Computed values

We ran ωB97M-V//ωB97X-D3(BJ) on the gas-phase dissociation HfMeCl2⁺ → HfMeCl + Cl⁺ (remark: not checked against measurements) and found that its ΔE_diss(0 K) is 10.95 eV.